First-principles data

rhombohedral K2O3Sn2 by DFT-PBE -> formation energy -1.45 eV/atom
AlGaInN6Sc3 (Cm, no. 8) by DFT-PBEsol -> formation energy -1.19 eV/atom
FeNi2Br6 (C2/m) by rev-vdW-DF2 -> formation energy -0.60 eV/atom
Ga3AlO6 (R3) by DFT-PBEsol -> formation energy -2.21 eV/atom